At the PBEsol on rescaled r2SCAN geometries level, a freestanding 1.24 nm (010) film of orthorhombic TiSi$_2$ (Fddd, #70) (shortest axis: a, longest axis: c, atomic layers: 18, termination: Si on both faces (cut 0.72 Å above the next Ti layer), top-face adsorbate: ordered N, coverage: 4.9 atoms/nm²) (remark: not checked against measurements; partly reconstructed from the ideal cut) shows an adsorption energy per N atom (against ½ N2, negative if bound, without zero-point energy) of -0.52 eV. At the PBEsol on rescaled r2SCAN geometries level, a freestanding 2.95 nm (001) film of tetragonal NbAs (I4$_1$md, #109) (asymmetric slab of 20 atomic layers, ordered N adlayer (8.3 atoms/nm²) on the Nb-terminated top surface) (remark: not checked against measurements) shows an adsorption energy per N atom (against ½ N2, negative if bound, without zero-point energy) of -0.85 eV.